Calculated properties

| Crystal | Method | Remark | Shortest Rh(adsorbate)–Rh(surface) bond length [Å] | Minimum adsorbate–surface Cl–Rh distance [Å] | d_max(Rh-Cl) within the adsorbate [Å] |
|---|---|---|---|---|---|
| RhCl3/Rh(100) | rev-vdW-DF2 | a pose with a barely broken bond is lower; some starts fell apart, so it may be short-lived | 2.46 | 2.42 | 2.36 |